- Zn8S3Se3Te2 [P3m1]: LDA (remark: doubtful: the gap is so narrow that the bands may be inverted) effective mass of electrons 0.11 m₀
- anatase HfO2 [I41/amd], -0.5% biaxial strain in the (001) plane: vdW-DF effective mass of electrons 0.65 m₀
- Cs6ZnSnS6 [Cm], -2.4% biaxial strain in the (100) plane: PBEsol effective mass of electrons 0.43 m₀
- Ga3ScO6 [Cm], -3.6% biaxial strain in the (001) plane: PBE effective mass of electrons 0.31 m₀
- Rh2O3 [R-3c], -0.8% biaxial strain in the (0001) plane: PBEsol effective mass of electrons 2.58 m₀
- Fe2GeS2Se [Pc], -0.8% uniaxial strain along [001]: PBEsol effective mass of electrons 1.16 m₀
- YTaO4 [P21], +2% biaxial strain in the (001) plane: revPBE effective mass of electrons 1.30 m₀
- PbSnP2 [R3m]: PBE+D3(BJ) effective mass of electrons 0.39 m₀
- ZrTiCo2As2 [P-4m2]: LDA (remark: doubtful) effective mass of electrons 2.00 m₀
- YAlN2 [P3m1], -0.8% biaxial strain in the (0001) plane: PBE effective mass of electrons 0.33 m₀
- SnZnSSe [P-6m2]: LDA effective mass of electrons 0.76 m₀
- HfSiC2 [P3m1]: WC effective mass of electrons 0.65 m₀
- KSrHfBiO6 [F-43m], +2.25% biaxial strain in the (001) plane, other dimensions held: PBEsol effective mass of electrons 0.28 m₀
- SnSi5C6 [R3], +1.6% biaxial strain in the (0001) plane: PBE effective mass of electrons 0.35 m₀
- B2NP [R3m]: r2SCAN effective mass of electrons 0.40 m₀
- CdZn2Te3 [P3m1], +1% uniaxial strain along [1-100]: PBE effective mass of electrons 0.07 m₀